Relaxed structures from a DFT study of CH3CHCH adsorbed on Si-terminated CoSi2(111) precovered with 16.1 Si per nm²

They can include metastable forms and reference structures, such as a clean host or a free molecule. Learned potentials proposed many of the starting structures, and made any amorphous part.

A slab (C3Co36H5Si90), relaxed in rev-vdW-DF2 with the first 54 atoms held:
134
Lattice="11.3475 0 0 -5.6737 9.8272 0 0 0 30" pbc="T T F"
Si 0 2.184 6
Si 3.783 2.184 6
Si 7.565 2.184 6
Si -1.891 5.46 6
Si 1.891 5.46 6
Si 5.674 5.46 6
Si -3.782 8.735 6
Si 0 8.735 6
Si 3.783 8.735 6
Co 1.891 1.092 6.772
Co 5.674 1.092 6.772
Co 9.456 1.092 6.772
Co 0 4.368 6.772
Co 3.783 4.368 6.772
Co 7.565 4.368 6.772
Co -1.891 7.643 6.772
Co 1.891 7.643 6.772
Co 5.674 7.643 6.772
Si 0 0 7.544
Si 3.783 0 7.544
Si 7.565 0 7.544
Si -1.891 3.276 7.544
Si 1.891 3.276 7.544
Si 5.674 3.276 7.544
Si -3.783 6.552 7.544
Si 0 6.552 7.544
Si 3.783 6.552 7.544
Si 1.891 1.092 9.088
Si 5.674 1.092 9.088
Si 9.456 1.092 9.088
Si 0 4.368 9.088
Si 3.783 4.368 9.088
Si 7.565 4.368 9.088
Si -1.891 7.643 9.088
Si 1.891 7.643 9.088
Si 5.674 7.643 9.088
Co 0 0 9.861
Co 3.783 0 9.861
Co 7.565 0 9.861
Co -1.891 3.276 9.861
Co 1.891 3.276 9.861
Co 5.674 3.276 9.861
Co -3.783 6.552 9.861
Co 0 6.552 9.861
Co 3.783 6.552 9.861
Si 0 2.184 10.633
Si 3.783 2.184 10.633
Si 7.565 2.184 10.633
Si -1.891 5.46 10.633
Si 1.891 5.46 10.633
Si 5.674 5.46 10.633
Si -3.782 8.735 10.633
Si 0 8.735 10.633
Si 3.783 8.735 10.633
Si -1.86 3.259 12.187
Si 1.921 3.258 12.183
Si 5.707 3.258 12.183
Si -3.75 6.531 12.184
Si 0.032 6.532 12.184
Si 3.814 6.534 12.181
Si -5.643 9.809 12.183
Si -1.858 9.807 12.187
Si 1.924 9.808 12.184
Co 0.027 2.168 12.949
Co 3.81 2.168 12.94
Co 1.918 5.443 12.947
Co 5.702 5.443 12.946
Co -3.754 8.718 12.943
Co 0.027 8.718 12.945
Co 3.81 8.72 12.948
Co 7.591 2.168 12.95
Co -1.864 5.447 12.954
Si 1.909 1.082 13.707
Si 5.699 1.081 13.709
Si 9.478 1.079 13.713
Si 0.022 4.355 13.714
Si 3.805 4.36 13.704
Si 7.587 4.355 13.714
Si -1.87 7.627 13.718
Si 1.918 7.628 13.707
Si 5.691 7.628 13.706
Si 3.807 2.2 15.226
Si 1.914 5.446 15.249
Si 5.697 5.446 15.248
Si -3.783 8.705 15.231
Si 0.047 8.707 15.233
Si 0.02 2.171 15.251
Si 7.59 2.17 15.252
Si -1.869 5.447 15.257
Si 3.805 8.721 15.25
Co 1.916 1.078 16.057
Co 5.69 1.077 16.064
Co 9.477 1.078 16.057
Co 0.022 4.355 16.057
Co 3.804 4.356 16.053
Co 7.585 4.355 16.057
Co -1.87 7.64 16.083
Co 1.914 7.629 16.055
Co 5.695 7.63 16.055
Si -1.875 9.821 16.542
Si -1.873 3.263 16.782
Si 1.912 3.265 16.782
Si 5.691 3.266 16.785
Si -3.768 6.538 16.788
Si 0.023 6.539 16.789
Si 3.802 6.539 16.778
Si -5.655 9.815 16.782
Si 1.911 9.814 16.786
Si 1.917 1.074 18.378
Si 5.699 1.078 18.385
Si 9.48 1.073 18.383
Si 0.022 4.342 18.381
Si 7.587 4.342 18.381
Si 3.805 4.356 18.375
Si -1.87 7.611 18.41
Si 1.918 7.624 18.378
Si 5.691 7.624 18.378
Si -1.869 3.255 19.424
Si 1.916 3.263 19.414
Si 5.695 3.265 19.418
Si 0.038 6.514 19.418
Si 3.805 6.533 19.422
Si 7.57 6.514 19.417
Si -5.652 9.806 19.413
Si -1.866 9.803 19.364
Si 1.919 9.807 19.416
C 3.795 0.077 21.221
H -1.931 7.827 21.594
H 3.812 1.083 21.664
C -1.913 8.833 22.032
C -1.933 8.885 23.524
H 3.76 0.09 23.898
H -1.07 8.34 23.941
H -2.834 8.383 23.915

A slab (C3Co36H5Si90), relaxed in rev-vdW-DF2 with the first 54 atoms held:
134
Lattice="11.3475 0 0 -5.6737 9.8272 0 0 0 30" pbc="T T F"
Si 0 2.184 6
Si 3.783 2.184 6
Si 7.565 2.184 6
Si -1.891 5.46 6
Si 1.891 5.46 6
Si 5.674 5.46 6
Si -3.782 8.735 6
Si 0 8.735 6
Si 3.783 8.735 6
Co 1.891 1.092 6.772
Co 5.674 1.092 6.772
Co 9.456 1.092 6.772
Co 0 4.368 6.772
Co 3.783 4.368 6.772
Co 7.565 4.368 6.772
Co -1.891 7.643 6.772
Co 1.891 7.643 6.772
Co 5.674 7.643 6.772
Si 0 0 7.544
Si 3.783 0 7.544
Si 7.565 0 7.544
Si -1.891 3.276 7.544
Si 1.891 3.276 7.544
Si 5.674 3.276 7.544
Si -3.783 6.552 7.544
Si 0 6.552 7.544
Si 3.783 6.552 7.544
Si 1.891 1.092 9.088
Si 5.674 1.092 9.088
Si 9.456 1.092 9.088
Si 0 4.368 9.088
Si 3.783 4.368 9.088
Si 7.565 4.368 9.088
Si -1.891 7.643 9.088
Si 1.891 7.643 9.088
Si 5.674 7.643 9.088
Co 0 0 9.861
Co 3.783 0 9.861
Co 7.565 0 9.861
Co -1.891 3.276 9.861
Co 1.891 3.276 9.861
Co 5.674 3.276 9.861
Co -3.783 6.552 9.861
Co 0 6.552 9.861
Co 3.783 6.552 9.861
Si 0 2.184 10.633
Si 3.783 2.184 10.633
Si 7.565 2.184 10.633
Si -1.891 5.46 10.633
Si 1.891 5.46 10.633
Si 5.674 5.46 10.633
Si -3.782 8.735 10.633
Si 0 8.735 10.633
Si 3.783 8.735 10.633
Si -1.86 3.257 12.181
Si 1.923 3.256 12.184
Si 5.706 3.255 12.184
Si -3.748 6.533 12.184
Si 0.031 6.534 12.183
Si 3.815 6.532 12.187
Si -5.641 9.809 12.184
Si -1.859 9.808 12.187
Si 1.922 9.809 12.183
Co 0.028 2.167 12.947
Co 3.81 2.168 12.95
Co 7.593 2.167 12.947
Co -1.863 5.444 12.947
Co 1.919 5.444 12.944
Co 5.703 5.442 12.942
Co -3.756 8.719 12.95
Co 3.809 8.718 12.944
Co 0.029 8.718 12.953
Si 1.913 1.079 13.713
Si 5.696 1.079 13.713
Si 9.478 1.084 13.706
Si 0.018 4.352 13.706
Si 3.805 4.351 13.709
Si 7.592 4.351 13.705
Si -1.869 7.63 13.713
Si 1.909 7.633 13.716
Si 5.699 7.632 13.709
Si 0.023 2.17 15.249
Si 7.588 2.169 15.249
Si -1.867 5.446 15.249
Si 1.89 5.43 15.231
Si 5.723 5.431 15.229
Si 3.807 8.75 15.231
Si 3.805 2.168 15.251
Si -3.758 8.723 15.252
Si 0.023 8.722 15.256
Co 1.911 1.08 16.056
Co 5.696 1.081 16.057
Co 9.478 1.079 16.055
Co 0.022 4.354 16.055
Co 3.806 4.36 16.064
Co 7.589 4.353 16.053
Co -1.871 7.629 16.057
Co 1.92 7.626 16.076
Co 5.691 7.626 16.064
Si 3.804 6.539 16.542
Si -1.871 3.264 16.778
Si 1.909 3.263 16.785
Si 5.696 3.265 16.785
Si -3.763 6.537 16.785
Si 0.016 6.537 16.786
Si -5.654 9.817 16.785
Si -1.873 9.816 16.782
Si 1.911 9.82 16.786
Si 1.911 1.08 18.383
Si 5.689 1.081 18.381
Si 9.479 1.084 18.378
Si 0.018 4.351 18.378
Si 3.805 4.35 18.385
Si 7.591 4.352 18.375
Si -1.875 7.635 18.38
Si 1.908 7.633 18.403
Si 5.7 7.632 18.386
Si 7.58 0.008 19.413
Si -1.87 3.263 19.422
Si 1.908 3.261 19.417
Si 5.702 3.258 19.417
Si -3.753 6.535 19.417
Si 0 6.534 19.412
Si 3.805 6.538 19.364
Si -5.653 9.82 19.417
Si -1.873 9.816 19.424
C 3.881 6.49 21.222
H 2.075 7.521 21.586
H 4.751 5.991 21.67
C 2.946 7.021 22.029
C 2.982 6.993 23.521
H 2.087 6.486 23.919
H 3.876 6.479 23.899
H 2.963 8.018 23.927

A slab (C3Co36H5Si90), relaxed in rev-vdW-DF2 with the first 54 atoms held:
134
Lattice="11.3475 0 0 -5.6737 9.8272 0 0 0 30" pbc="T T F"
Si 0 2.184 6
Si 3.783 2.184 6
Si 7.565 2.184 6
Si -1.891 5.46 6
Si 1.891 5.46 6
Si 5.674 5.46 6
Si -3.782 8.735 6
Si 0 8.735 6
Si 3.783 8.735 6
Co 1.891 1.092 6.772
Co 5.674 1.092 6.772
Co 9.456 1.092 6.772
Co 0 4.368 6.772
Co 3.783 4.368 6.772
Co 7.565 4.368 6.772
Co -1.891 7.643 6.772
Co 1.891 7.643 6.772
Co 5.674 7.643 6.772
Si 0 0 7.544
Si 3.783 0 7.544
Si 7.565 0 7.544
Si -1.891 3.276 7.544
Si 1.891 3.276 7.544
Si 5.674 3.276 7.544
Si -3.783 6.552 7.544
Si 0 6.552 7.544
Si 3.783 6.552 7.544
Si 1.891 1.092 9.088
Si 5.674 1.092 9.088
Si 9.456 1.092 9.088
Si 0 4.368 9.088
Si 3.783 4.368 9.088
Si 7.565 4.368 9.088
Si -1.891 7.643 9.088
Si 1.891 7.643 9.088
Si 5.674 7.643 9.088
Co 0 0 9.861
Co 3.783 0 9.861
Co 7.565 0 9.861
Co -1.891 3.276 9.861
Co 1.891 3.276 9.861
Co 5.674 3.276 9.861
Co -3.783 6.552 9.861
Co 0 6.552 9.861
Co 3.783 6.552 9.861
Si 0 2.184 10.633
Si 3.783 2.184 10.633
Si 7.565 2.184 10.633
Si -1.891 5.46 10.633
Si 1.891 5.46 10.633
Si 5.674 5.46 10.633
Si -3.782 8.735 10.633
Si 0 8.735 10.633
Si 3.783 8.735 10.633
Si -1.861 3.259 12.183
Si 1.925 3.257 12.187
Si 5.707 3.258 12.184
Si -3.751 6.533 12.186
Si 0.031 6.534 12.183
Si 3.816 6.534 12.184
Si -5.642 9.807 12.184
Si -1.859 9.807 12.184
Si 1.922 9.809 12.181
Co 0.028 2.168 12.941
Co 3.812 2.168 12.943
Co 7.593 2.168 12.948
Co 1.919 5.443 12.943
Co 0.027 8.719 12.948
Co 3.811 8.719 12.947
Co -1.864 5.444 12.951
Co 5.7 5.443 12.952
Co -3.755 8.72 12.95
Si 1.913 1.076 13.709
Si 5.701 1.076 13.707
Si 9.474 1.076 13.706
Si 0.017 4.358 13.709
Si 3.807 4.357 13.713
Si 7.586 4.355 13.714
Si -1.869 7.631 13.714
Si 1.914 7.636 13.706
Si 5.696 7.631 13.715
Si -0.002 2.154 15.228
Si 3.832 2.156 15.231
Si 1.916 5.476 15.229
Si 0.023 8.722 15.25
Si 3.805 8.722 15.249
Si 7.588 2.171 15.25
Si -1.87 5.447 15.253
Si 5.697 5.446 15.255
Si -3.759 8.72 15.252
Co 1.913 1.085 16.063
Co 5.697 1.079 16.055
Co 9.478 1.079 16.055
Co 0.027 4.352 16.062
Co 3.797 4.351 16.072
Co 7.586 4.354 16.058
Co -1.869 7.633 16.058
Co 1.914 7.632 16.055
Co 5.694 7.632 16.059
Si 1.908 3.263 16.539
Si -1.873 3.263 16.785
Si 5.694 3.263 16.789
Si -3.763 6.54 16.784
Si 0.021 6.542 16.783
Si 3.801 6.542 16.786
Si -5.657 9.816 16.785
Si -1.869 9.817 16.785
Si 1.911 9.816 16.779
Si 1.915 1.07 18.382
Si 5.702 1.077 18.379
Si 9.477 1.077 18.378
Si 0.028 4.353 18.386
Si 3.811 4.357 18.396
Si 7.591 4.355 18.384
Si -1.871 7.629 18.383
Si 1.916 7.636 18.378
Si 5.703 7.631 18.383
Si 1.92 3.248 19.365
Si -1.871 3.26 19.416
Si 5.708 3.261 19.42
Si -3.758 6.537 19.426
Si 0.021 6.547 19.41
Si 3.813 6.551 19.414
Si -5.656 9.809 19.418
Si -1.86 9.807 19.418
Si 1.916 9.815 19.422
C 1.899 3.17 21.224
H 1.934 5.254 21.571
H 1.873 2.171 21.682
C 1.908 4.253 22.022
C 1.884 4.219 23.514
H 1.859 3.191 23.899
H 2.769 4.731 23.927
H 1.005 4.763 23.899

A slab (C3Co36H5Si90), relaxed in rev-vdW-DF2 with the first 54 atoms held:
134
Lattice="11.3475 0 0 -5.6737 9.8272 0 0 0 30" pbc="T T F"
Si 0 2.184 6
Si 3.783 2.184 6
Si 7.565 2.184 6
Si -1.891 5.46 6
Si 1.891 5.46 6
Si 5.674 5.46 6
Si -3.782 8.735 6
Si 0 8.735 6
Si 3.783 8.735 6
Co 1.891 1.092 6.772
Co 5.674 1.092 6.772
Co 9.456 1.092 6.772
Co 0 4.368 6.772
Co 3.783 4.368 6.772
Co 7.565 4.368 6.772
Co -1.891 7.643 6.772
Co 1.891 7.643 6.772
Co 5.674 7.643 6.772
Si 0 0 7.544
Si 3.783 0 7.544
Si 7.565 0 7.544
Si -1.891 3.276 7.544
Si 1.891 3.276 7.544
Si 5.674 3.276 7.544
Si -3.783 6.552 7.544
Si 0 6.552 7.544
Si 3.783 6.552 7.544
Si 1.891 1.092 9.088
Si 5.674 1.092 9.088
Si 9.456 1.092 9.088
Si 0 4.368 9.088
Si 3.783 4.368 9.088
Si 7.565 4.368 9.088
Si -1.891 7.643 9.088
Si 1.891 7.643 9.088
Si 5.674 7.643 9.088
Co 0 0 9.861
Co 3.783 0 9.861
Co 7.565 0 9.861
Co -1.891 3.276 9.861
Co 1.891 3.276 9.861
Co 5.674 3.276 9.861
Co -3.783 6.552 9.861
Co 0 6.552 9.861
Co 3.783 6.552 9.861
Si 0 2.184 10.633
Si 3.783 2.184 10.633
Si 7.565 2.184 10.633
Si -1.891 5.46 10.633
Si 1.891 5.46 10.633
Si 5.674 5.46 10.633
Si -3.782 8.735 10.633
Si 0 8.735 10.633
Si 3.783 8.735 10.633
Si -1.859 3.258 12.182
Si 1.925 3.258 12.183
Si 5.702 3.26 12.187
Si -3.751 6.533 12.184
Si 0.032 6.533 12.181
Si 3.814 6.531 12.183
Si -5.639 9.807 12.187
Si -1.86 9.809 12.184
Si 1.922 9.808 12.182
Co 0.031 2.167 12.941
Co 7.591 2.169 12.943
Co -1.863 5.443 12.947
Co 1.92 5.443 12.946
Co -3.755 8.72 12.95
Co 0.028 8.719 12.947
Co 3.812 8.716 12.941
Co 3.806 2.167 12.955
Co 5.7 5.448 12.955
Si 1.915 1.081 13.721
Si 5.695 1.079 13.709
Si 9.474 1.082 13.698
Si 0.023 4.36 13.705
Si 3.804 4.355 13.716
Si 7.586 4.356 13.709
Si -1.865 7.628 13.706
Si 1.909 7.627 13.705
Si 5.696 7.628 13.721
Si 0.028 2.198 15.228
Si 7.584 2.172 15.242
Si -1.867 5.446 15.248
Si 1.916 5.445 15.248
Si -3.736 8.708 15.239
Si 0.024 8.721 15.248
Si 3.783 8.704 15.228
Si 3.802 2.169 15.258
Si 5.696 5.45 15.258
Co 5.697 1.079 16.049
Co 9.479 1.079 16.04
Co 7.587 4.353 16.049
Co 1.902 1.074 16.088
Co 0.024 4.355 16.054
Co 3.802 4.356 16.059
Co -1.866 7.629 16.055
Co 1.914 7.628 16.054
Co 5.694 7.643 16.087
Si -5.666 9.822 16.554
Si -1.87 3.264 16.772
Si 1.91 3.267 16.794
Si 5.693 3.264 16.776
Si -3.759 6.537 16.782
Si 0.022 6.539 16.778
Si 3.799 6.539 16.794
Si -1.867 9.814 16.783
Si 1.911 9.814 16.772
Si 9.493 1.07 18.348
Si 1.92 1.079 18.419
Si 5.718 1.083 18.371
Si 3.814 4.349 18.385
Si 7.594 4.332 18.37
Si 0.031 4.355 18.377
Si -1.855 7.622 18.378
Si 1.917 7.622 18.377
Si 5.699 7.623 18.419
Si -1.859 3.254 19.402
Si 1.922 3.273 19.428
Si 5.706 3.256 19.425
Si -3.742 6.502 19.391
Si 0.032 6.533 19.424
Si 3.8 6.525 19.428
Si -5.658 9.817 19.398
Si -1.829 9.816 19.393
Si 1.925 9.809 19.402
C 11.024 0.184 21.23
H -3.635 8.632 21.319
H 10.089 0.73 21.421
C -4.014 8.849 22.328
C -5.299 9.6 22.302
H -4.133 7.892 22.863
H -3.24 9.418 22.87
H 11.306 0.013 23.29
